{"compound": "Co/Si-terminated CoSi(100) with adsorbed SiH2I", "method": "rev-vdW-DF2", "intramolecular Si–I bond length of the adsorbed species [angstrom]": 2.77}